Within r2SCAN, FeOs2O6 (space group P21/c) is found to have a net magnetic moment of 0.00 μB per atom. WFeZn2 (space group P4/mmm) (on the lattice of CrFeZn2) was studied in PW91, where its net magnetic moment equals 0.49 μB per atom.